Computed values

crystal	space group	theory	density of states effective mass for electrons [mₑ]	effective DOS N$_{c}$ (T = 300 K) [cm^-3]	CB1–CB2 separation [eV]	hole effective mass [mₑ]	hole DOS mass m$_{dh}$ [mₑ]	effective DOS N$_{v}$ (T = 300 K) [cm^-3]
(H$_{3}$S)(BF$_{4}$)	P$\bar{1}$	r2SCAN+rVV10	3.4	1.6e+20	0.24	5.0	6.6	4.3e+20
C$_{17}$H$_{13}$NO$_{5}$	P$\bar{1}$	r2SCAN+rVV10	10	8.3e+20	0.20	17	10	8e+20
Ba4ZrTi3O12	I4mm	DFT-r2SCAN	1.2	3.3e+19	0.16	1.7	3.1	1.4e+20
SrYAgTeSe$_{2}$	Cmcm	r2SCAN+rVV10	1.1	3e+19	0.11	0.55	1.2	3.3e+19